Simulation summary

According to r²SCAN+rVV10, tantalum(110) on copper monotelluride (001) has a separation work of 2.31 J/m², a shortest nearest-neighbour distance across the interface of 2.68 angstrom and a contact potential across the interface of 0.315 eV.

At the r²SCAN with HSE06 band edges level, a HfRh gate on amorphous zirconia (remark: a learned potential made the glass; doubtful) shows an EF − Ev at the interface of 4.10 eV.

According to r²SCAN+rVV10 with HSE06 band edges, Fd-3m Si(100) on P42/mmc PtS(110), fit 2 has a valence-band offset (Si minus PtS) of 0.387 eV and a conduction-band offset (Si minus PtS) of -0.0637 eV.

At the r²SCAN+rVV10 level, I-42m Cu2WS4(001) on P4mm BaTiO3(110) shows a separation work of 0.302 J/m², a shortest nearest-neighbour distance across the interface of 2.75 angstrom and a dipole potential step across the interface of 0.0237 eV.

According to r²SCAN+rVV10, VTc(100) on silver aluminum sulfide (101) has a shortest nearest-neighbour distance across the interface of 2.47 angstrom and a dipole potential step across the interface of -0.247 eV.

At the HSE06 + spin-orbit coupling level, the germanium/ZnTe0.0625Se0.9375 heterojunction, (110) orientation, at the in-plane lattice constant of GaAs (remark: this method failed a lab check: barrier for electrons) shows a conduction-band offset (ZnTe0.0625Se0.9375 minus Ge) of 0.0802 eV.

According to r²SCAN+rVV10, magnesium(0001) on Ca2PI(0001) has a shortest nearest-neighbour distance across the interface of 3.15 angstrom and a dipole potential step across the interface of 0.435 eV.

At the r²SCAN+rVV10 level, P63/mmc MoTe2(0001) on R-3m CaCN2(11-20) shows a separation work of 0.351 J/m², a shortest nearest-neighbour distance across the interface of 3.23 angstrom and a dipole potential step across the interface of 0.297 eV.

According to r²SCAN+rVV10 with HSE06 band edges, a barium calcium tungstate (101)/calcium iodide (0001) junction has a valence-band offset (Ba2CaWO6 minus CaI2) of 2.32 eV and a conduction-band offset (Ba2CaWO6 minus CaI2) of 2.29 eV.

At the r²SCAN+rVV10 level, CdZnTe2(100) [zincblende (110)] on magnesium fluoride (110) shows a separation work of 0.580 J/m², a shortest nearest-neighbour distance across the interface of 2.39 angstrom and a dipole potential step across the interface of -0.418 eV.

According to r²SCAN+rVV10, beryllium oxide (11-20) on ruthenium ditelluride (100) has a separation work of 0.370 J/m², a shortest nearest-neighbour distance across the interface of 2.89 angstrom and a dipole potential step across the interface of 0.0544 eV.

According to DFT (r2SCAN), TaAlB [Cmcm, No. 63] has a ΔHf of -0.55 eV/atom.

According to r²SCAN with hybrid band edges, the amorphous Y2Zn2O5/4H-SiC insulator-semiconductor interface (remark: a learned potential made the glass) has a valence-band offset (4H-SiC minus Y2Zn2O5) of 2.42 eV.

According to DFT (r2SCAN), the molybdenum disilicide–gallium arsenide (110) interface has an interfacial energy of 1.83 J/m².

According to r²SCAN with HSE06 band edges, NiGa on CdS(000-1) (remark: this method failed a lab check: a barrier's change between two contacts on one III–V crystal; this method failed a lab check: a barrier's change between two nitrides or other such compounds on Si or Ge) has an Ec − EF at the interface of 0.407 eV and an EF − Ev at the interface of 1.76 eV.

At the r²SCAN+rVV10 level, molybdenum phosphide (10-11) on tetragonal lead titanate (100) shows a shortest nearest-neighbour distance across the interface of 2.12 angstrom and a dipole potential step across the interface of 0.783 eV.